Computed values

r2SCAN gives MnFeCoAl (F-43m) (remark: metallic, and in good metals electrons carry most of the heat) a ratio of bulk modulus to shear modulus of 1.16, a longitudinal sound velocity of 6.35 km/s, a transverse sound velocity of 4.03 km/s, a mean sound velocity vm of 4.43 km/s, a ΘD of 577 K and a κL,min of 1.5 W m⁻¹ K⁻¹.